Computed values

According to HSE06 ΔSCF on r2SCAN+rVV10 geometries, a C atom (bonded to 3 H and C; one of 2 alike) of intact adsorbed Ru(EtCp)2 on clean Cu2O(111) (coverage 0.81 per nm²) (remark: not checked against measurements; another termination may be more stable; the surface is metastable, as it has a lower form) has a core-level C 1s binding-energy shift (relative to C bonded to 3 H and C in gaseous Ru(EtCp)2) of -0.24 eV.

According to r2SCAN ΔSCF, the C–vacancy complex (CAs–VAs) in zinc-blende AlAs [F-43m] (charge +2, atom: C with 4 Al at 1.95 to 2.05 Å, part of the defect) (remark: such values missed their lab check; one k-point can split like atoms by about 0.3 eV) has a ΔE_B(C 1s) relative to C_As (q = -1) of 0.99 eV, an initial-state contribution to the C 1s core-level shift relative to substitutional C on the As site in charge state -1 of 0.99 eV and a C 1s XPS shift due to final-state effects (referenced to carbon substituting for arsenic in the -1 charge state) of 0.00 eV.

At the r2SCAN ΔSCF on r2SCAN+rVV10 geometries level, a C atom (in C8H24N4O3Ta; bonded to 2 H, N and O) of the adsorbed product of the step O-Ta(NMe2)4* + O3 → O-Ta(NMe2)3(NMeCH2-OOOH)* (earlier: Ta(NMe2)5 binds at O-H and loses NMe2 as HNMe2) on α-cristobalite SiO2 (101) with silanol number α_OH = 4.9 nm⁻² (single silanols) (coverage 0.61 per nm²) (remark: not checked against measurements; the product may have lower forms) shows a C 1s BE shift, ref. C bonded to 3 H and N in gaseous Ta(NMe2)5 of 1.58 eV, an initial-state part of the C 1s shift (relative to C bonded to 3 H and N in gaseous Ta(NMe2)5) of 2.35 eV and a final-state (screening) part of the C 1s shift (relative to C bonded to 3 H and N in gaseous Ta(NMe2)5) of -0.77 eV.

At the HSE06 ΔSCF on r2SCAN+rVV10 geometries level, a C atom (in C2H6ClSi; bonded to 3 H and Si; C-Si 1.88 Å) of reacted SiMe2Cl2 (split into C2H6ClSi (on O) and Cl (on Al)) on clean (0001)-oriented α-Al2O3 surface (coverage 0.73 per nm²) (remark: not checked against measurements; other products may be lower) shows a core-level C 1s binding-energy shift (relative to C bonded to 3 H and Si in gaseous SiMe2Cl2) of -1.00 eV.

At the r2SCAN ΔSCF on r2SCAN+rVV10 geometries level, a C atom (bonded to 3 H and N; one of 8 alike) of intact adsorbed Hf(NMe2)4 on TaN(100) (cubic, clean, distorted) (coverage 0.65 per nm²) (remark: not checked against measurements; the thin slab distorts; the surface is metastable, as it has a lower form; the slab is probably too thin, so it may be 0.4 eV off; the hole is probably overscreened in this small cell; a charge-transfer final state, so the main line may lie higher) shows a core-level C 1s binding-energy shift (relative to C bonded to 3 H and N in gaseous Hf(NMe2)4, a mean over 8 such atoms, after adding the adsorbate-free surface's work function) of -0.44 eV and a final-state (screening) part of the C 1s shift (relative to C bonded to 3 H and N in gaseous Hf(NMe2)4, a mean over 8 such atoms, after adding the adsorbate-free surface's work function) of -1.36 eV.

At the RPBE ΔSCF on r2SCAN+rVV10 geometries level, a C atom (bonded to H and 2 C, and to 3 Mo of the surface) of intact adsorbed RuCp2 on adsorbate-free Mo (110) facet (coverage 0.89 per nm²) (remark: not checked against measurements; partly dissociated, with a bond stretched by over 18%) shows a C 1s core-level shift relative to C bonded to H, 2 C and Ru in gas-phase RuCp2 (adsorbate-free surface's work function added) of -1.15 eV.

At the RPBE ΔSCF on r2SCAN+rVV10 geometries level, a C atom (in CH3; bonded to 3 H, and to Ir of the surface) of the adsorbed product of the step AlMe2(OiPr) → AlMe(OiPr)* + Me* on adsorbate-free Ir (111) facet (coverage 0.98 per nm²) (remark: not checked against measurements; the product may have lower forms) shows a C 1s core-level shift vs. C bonded to 3 H and Al in gaseous AlMe2(OiPr) (adsorbate-free surface work function added) of -1.41 eV.

At the r2SCAN ΔSCF on r2SCAN+rVV10 geometries level, a C atom (in C4H9S; bonded to 2 H and 2 C; one of 2 alike) of reacted BuSH (split into C4H9S (on Zr) and H (on O)) on monoclinic ZrO2(-111) hydroxylated to 4.5 bridged OH groups/nm² (coverage 0.75 per nm²) (remark: not checked against measurements; other products may be lower) shows a core-level C 1s binding-energy shift (relative to C bonded to 2 H and 2 C in gaseous BuSH, the lower in binding energy of 2 such) of -1.52 eV, an initial-state part of the C 1s shift (relative to C bonded to 2 H and 2 C in gaseous BuSH, the lower in binding energy of 2 such) of -0.26 eV and a final-state (screening) part of the C 1s shift (relative to C bonded to 2 H and 2 C in gaseous BuSH, the lower in binding energy of 2 such) of -1.26 eV.

At the PBEsol ΔSCF on r2SCAN+rVV10 geometries level, a C atom (bonded to H and 2 C; 3.5 Å above the adsorbate-free surface's top heavy atom) of adsorbed Pt(MeCp)Me3 (with a ligand detached from its metal) on bare AlN(10-10) (coverage 1.08 per nm²) (remark: not checked against measurements; partly dissociated, with a bond stretched by over 18%) shows a core-level C 1s binding-energy shift (relative to C bonded to H, 2 C and Pt in gaseous Pt(MeCp)Me3, 1.43, 1.43 and 2.33 Å from its heavy neighbours) of -1.00 eV.

At the RPBE ΔSCF on r2SCAN+rVV10 geometries level, a C atom (bonded to 3 H and N; one of 8 alike) of intact adsorbed Hf(NMe2)4 on clean NiAl(110) (coverage 1.08 per nm²) (remark: not checked against measurements) shows a core-level C 1s binding-energy shift (relative to C bonded to 3 H and N in gaseous Hf(NMe2)4, a mean over 8 such atoms, after adding the adsorbate-free surface's work function) of -0.88 eV.

According to r2SCAN ΔSCF on r2SCAN+rVV10 geometries, a C atom (bonded to H and 2 C, and to Si of the surface; one of 2 alike) of intact adsorbed CpH on bare CoSi2(111), ending in a Si-Co-Si trilayer (coverage 0.91 per nm²) (remark: not checked against measurements) has a core-level C 1s binding-energy shift (relative to C bonded to H and 2 C in gaseous CpH, C-C 1.35 to 1.49 Å, after adding the adsorbate-free surface's work function) of -0.98 eV, an initial-state part of the C 1s shift (relative to C bonded to H and 2 C in gaseous CpH, C-C 1.35 to 1.49 Å, after adding the adsorbate-free surface's work function) of 1.63 eV and a final-state (screening) part of the C 1s shift (relative to C bonded to H and 2 C in gaseous CpH, C-C 1.35 to 1.49 Å, after adding the adsorbate-free surface's work function) of -2.61 eV.

At the PBEsol ΔSCF on r2SCAN+rVV10 geometries level, a C atom (bonded to 2 H, O and C) of intact adsorbed EtOH on ZnO(10-10) (wurtzite), fluorinated, 11.9 F per square nanometre (coverage 0.75 per nm²) (remark: not checked against measurements; the surface is metastable, as it has a lower form) shows a C 1s binding energy shift relative to the C bonded to 2 H, O and C in ethanol vapor of -0.05 eV.

At the r2SCAN ΔSCF on r2SCAN+rVV10 geometries level, a C atom (in C14H18Ru; bonded to 2 C and Ru, and to Ru of the surface) of reacted Ru(EtCp)2 (rearranged) on adsorbate-free Ru (0001) facet (coverage 0.99 per nm²) (remark: not checked against measurements; other products may be lower) shows a core-level C 1s binding-energy shift (relative to C bonded to H, 2 C and Ru in gaseous Ru(EtCp)2, the higher in binding energy of 2 such, after adding the adsorbate-free surface's work function) of -1.06 eV, an initial-state part of the C 1s shift (relative to C bonded to H, 2 C and Ru in gaseous Ru(EtCp)2, the higher in binding energy of 2 such, after adding the adsorbate-free surface's work function) of 1.80 eV and a final-state (screening) part of the C 1s shift (relative to C bonded to H, 2 C and Ru in gaseous Ru(EtCp)2, the higher in binding energy of 2 such, after adding the adsorbate-free surface's work function) of -2.86 eV.

According to PBEsol ΔSCF on r2SCAN+rVV10 geometries, a C atom (bonded to H, 2 C and Ru; one of 7 alike) of intact adsorbed Ru(EtCp)2 on amorphous HfO2 with 6.7 F per nm² (coverage 0.84 per nm²) (remark: not checked against measurements; one small patch, and a learned potential made the glass; the surface is metastable, as it has a lower form) has a core-level C 1s binding-energy shift (relative to C bonded to H, 2 C and Ru in gaseous Ru(EtCp)2, a mean over 7 such atoms) of 0.17 eV.

At the r2SCAN ΔSCF on HSE06 geometries level, a C atom (bonded to 3 Si at 1.88 to 1.91 Å and 1 P at 1.89 Å; bonded to the added P; 1.3 Å into the 4H-SiC from the interface at the Si face (0001) of 4H-SiC) at a C dangling bond (backed by three C, a C on a Si site of the top layer) with P in place of the C (charge 0; 0.6 Å into the 4H-SiC from the interface at the Si face (0001) of 4H-SiC) in a stack of SiO2 on the polar faces of 4H-SiC (model 4) (remark: atoms' shifts narrowly missed their lab check; one small model of the interface) shows a C 1s CLS vs. the mean BE inside defect-free 4H-SiC of 0.42 eV.

At the HSE06 ΔSCF on r2SCAN+rVV10 geometries level, a C atom (in C2H6Al; bonded to 3 H and Al; C-Al 1.95 Å) of the adsorbed product of the step AlMe3 → AlMe2* + Me* on clean InAs(110) (coverage 0.64 per nm²) (remark: not checked against measurements; the product may have lower forms) shows a C 1s CLS (reference: C bonded to 3 H and Al in TMAl gas) of -1.32 eV.